DFT results

Compound & Symmetry & Method & Calculated energy gap [eV] \\
\hline
Zn₅MgSSe₅ & Pm & HSE06 hybrid DFT & 2.57 \\